Crystal; Symmetry; Method; Remark; Result
ordered Zn₁.₅Cd₀.₅GaNO₂; P1; DFT-HSE06; -; computed direct band gap 2.192 eV
ordered TiSTe₀.₅Se₀.₅; Pmc2₁; vdW-DF-C09; doubtful: it includes the strain energy of another functional's geometry; formation energy from the elements -1.29 eV atom⁻¹
NbTa₂W₅; Pm; DFT-r2SCAN; -; average volume per atom 16.5 Å³ per atom
V3HgN2; P63/mmc; DFT-PBEsol; -; average volume per atom 11.2 Å³ per atom